r2SCAN predicts that Ca$_4$ZnAl$_3$ in Pmm2, No. 25 has a color coordinate L* of 81, a colour parameter a* of 3, a CIELAB b* of 1 and a CIELAB chroma C* of 3.
r2SCAN predicts that Ni$_4$Pd$_5$Ag in P4/mmm, No. 123 has a color coordinate L* of 85, a colour parameter a* of 1, a CIELAB b* of 4 and a CIELAB chroma C* of 4.
r2SCAN predicts that LiHfPd$_6$ in P4/mmm, No. 123 has a color coordinate L* of 79, a colour parameter a* of -4, a CIELAB b* of -5 and a CIELAB chroma C* of 6.
r2SCAN predicts that SrMgAgIn2 in Imm2 has a color coordinate L* of 81, a colour parameter a* of -1, a CIELAB b* of 3 and a CIELAB chroma C* of 3.
r2SCAN+rVV10 gives La$_2$YBi$_3$ in Immm, No. 71 a color coordinate L* of 69, a colour parameter a* of 0.00, a CIELAB b* of -1 and a CIELAB chroma C* of 1.
r2SCAN predicts that Co$_2$RuGa$_4$ in I4/mmm, No. 139 has a color coordinate L* of 80, a colour parameter a* of -4, a CIELAB b* of 19 and a CIELAB chroma C* of 19.
r2SCAN gives Au$_6$ZnAl in P-6m2, No. 187 a color coordinate L* of 88, a colour parameter a* of 2, a CIELAB b* of 27 and a CIELAB chroma C* of 27.
r2SCAN predicts that WRhPt2 in Pmmn has a color coordinate L* of 84, a colour parameter a* of -1, a CIELAB b* of -1 and a CIELAB chroma C* of 1.
r2SCAN predicts that L10 martensite Ni$_2$FeGa has a color coordinate L* of 80, a colour parameter a* of -2, a CIELAB b* of -1 and a CIELAB chroma C* of 3.
r2SCAN predicts that VMoP in Pnma, No. 62 has a color coordinate L* of 83, a colour parameter a* of 1, a CIELAB b* of 4 and a CIELAB chroma C* of 4.
r2SCAN gives Rh$_4$In$_3$Al in P4/mmm, No. 123 a color coordinate L* of 75, a colour parameter a* of 0.00, a CIELAB b* of 3 and a CIELAB chroma C* of 3.
r2SCAN+rVV10 gives BiSnTe$_2$ in Cmcm, No. 63 a color coordinate L* of 87, a colour parameter a* of -3, a CIELAB b* of 1 and a CIELAB chroma C* of 3.
r2SCAN gives Ta$_3$W in R-3m, No. 166 a color coordinate L* of 75, a colour parameter a* of 0.00, a CIELAB b* of 0.00 and a CIELAB chroma C* of 0.00.
r2SCAN+U predicts that cubic SrMn$_7$O$_{12}$ has a color coordinate L* of 46, a colour parameter a* of 1, a CIELAB b* of 4 and a CIELAB chroma C* of 4.
r2SCAN predicts that Sc6Sn2B in Fm-3m has a color coordinate L* of 75, a colour parameter a* of -1, a CIELAB b* of 3 and a CIELAB chroma C* of 3.
r2SCAN gives Sc$_2$ZrCu$_4$Si$_4$ in Immm, No. 71 a color coordinate L* of 77, a colour parameter a* of -3, a CIELAB b* of 1 and a CIELAB chroma C* of 3.
r2SCAN predicts that Hf$_3$Zr$_2$Sn in Cmmm, No. 65 has a color coordinate L* of 76, a colour parameter a* of 3, a CIELAB b* of -3 and a CIELAB chroma C* of 5.
r2SCAN predicts that Ba2Au3In6 in P-62m has a color coordinate L* of 79, a colour parameter a* of 0.00, a CIELAB b* of -1 and a CIELAB chroma C* of 1.
r2SCAN gives La$_2$Ni$_4$GaSn$_3$ in P-4m2, No. 115 a color coordinate L* of 72, a colour parameter a* of 4, a CIELAB b* of 3 and a CIELAB chroma C* of 5.
r2SCAN gives BaMg in Imma, No. 74 a color coordinate L* of 77, a colour parameter a* of 3, a CIELAB b* of -4 and a CIELAB chroma C* of 5.
r2SCAN gives Sr$_2$AgZn$_4$Al$_3$ in P-4m2, No. 115 a color coordinate L* of 83, a colour parameter a* of -1, a CIELAB b* of 7 and a CIELAB chroma C* of 7.
r2SCAN gives Ca$_3$Si$_5$ in Fdd2, No. 43 a color coordinate L* of 72, a colour parameter a* of 0.00, a CIELAB b* of 1 and a CIELAB chroma C* of 1.
r2SCAN gives Ca$_2$ZrPt$_4$Ga$_3$ in P-4m2, No. 115 a color coordinate L* of 78, a colour parameter a* of 1, a CIELAB b* of 4 and a CIELAB chroma C* of 4.
r2SCAN predicts that NiIr2Cu in P4mm has a color coordinate L* of 88, a colour parameter a* of -1, a CIELAB b* of 5 and a CIELAB chroma C* of 5.